Calculated properties

crystal	space group	functional	remark	electron band mass [m_0]
BeMg3S2Te2	R3m	optB86b-vdW	-	0.25
CaSiF6	Fm-3m	AM05	-	0.62
BaInO6I	P312	GAM	-	0.50
rhombohedral YInSe3	R3m, rhombohedral	HLE16	-	0.26
orthorhombic Zr3Pd4Bi3As	I222, orthorhombic	r2SCAN	-	0.26
Zr3GeO8	P-43m	r2SCAN	-	2.33
orthorhombic Cd2InPN4	Pmn2_1, orthorhombic	HSE06	-	0.23
tetragonal Cs2CuAuBr6	I4/mmm, tetragonal	r2SCAN	doubtful: two programs disagree under PBEsol	0.33
tetragonal LiAlS2	P-4m2, tetragonal	r2SCAN	doubtful	0.48
monoclinic Al2Ga2GeO8	C2/m, monoclinic	AK13	-	0.42
monoclinic ordered Cd0.75Hg0.25Se0.5S0.25Te0.25	Cm, monoclinic	r2SCAN	-	0.07
hexagonal CaAlAsO	P6_3mc, hexagonal	r2SCAN	-	0.32
tetragonal K2TlPO4	I-42m, tetragonal	HLE16	doubtful	1.58
Sc3Y2GaN6	P3m1	r2SCAN	doubtful: two programs disagree under PBEsol	0.55
Mg2In2S3Te2	P-3m1	PBEsol+D3	-	0.31
Ag2GeTe2O	Cmc21	r2SCAN	doubtful: the gap is so narrow that the bands may be inverted	0.35